When rhombohedral Bi₂Se₃ (bismuth selenide) (R3̄m, rhombohedral) is calculated with HSE06, the channel electron mobility in the transport direction is 232 cm2/V·s and the electron–polar-phonon scattering rate in the channel is 45.1 per ps.